formula & symmetry & case & functional & remark & energy of defect formation with the Fermi level at the gap centre [eV] \\
\hline
aragonite-type BaCO$_3$ & - & Cu at an interstitial site, in the growth environment that most promotes this defect & r2SCAN with HSE06 band edges & further charges may be stable & 2.41 \\
alpha-Al$_2$O$_3$ & No. 167 & Fe replacing Al, in the growth environment that most promotes this defect & r2SCAN with HSE06 band edges & - & 0.58 \\
Ba$_3$Ca$_2$Si$_2$N$_6$ & No. 15 & H at an interstitial site, in the growth environment that most promotes this defect & r2SCAN with HSE06 band edges & further charges may be stable & 0.68 \\
KNb3O8 & Cmcm & Ti on Nb's site, site 4c at 0 0.76 0.25, in the growth that favours it most & r2SCAN with HSE06 band edges & - & 0.95 \\
Mg$_2$ZnN$_2$ & No. 139 & Zn-on-Mg antisite, assuming phase equilibrium with the bulk decomposition products & r2SCAN with HSE06 band edges & - & 0.56 \\
Ga$_4$SiO$_8$ & No. 12 & Ga-on-Si antisite, in the growth environment that most promotes this defect & r2SCAN with HSE06 band edges & further charges may be stable & -0.38 \\
Ca3Al2Si3O12 & Ia-3d & Ti on Al's site, in the growth that favours it most & r2SCAN with HSE06 band edges & - & -0.40 \\
Ba$_2$NH & No. 166 & Ho replacing Ba, in the growth environment that most promotes this defect & r2SCAN with HSE06 band edges & further charges may be stable & 0.44 \\
K3OI & Pm-3m & F on O's site, in the growth that favours it most & r2SCAN+rVV10 with HSE06 band edges & further charges may be stable & -0.30 \\
scheelite LuNbO$_4$ & No. 88 & Mn replacing Nb, in the growth environment that most promotes this defect & r2SCAN with HSE06 band edges & further charges may be stable & 1.46 \\
Hf$_2$N$_2$S & No. 71 & Nb replacing Hf, in the growth environment that most promotes this defect & r2SCAN with HSE06 band edges & further charges may be stable & 0.57 \\
Y$_3$TaO$_7$ & No. 20 & Fe replacing Ta, in the growth environment that most promotes this defect & r2SCAN with HSE06 band edges & further charges may be stable & -0.33 \\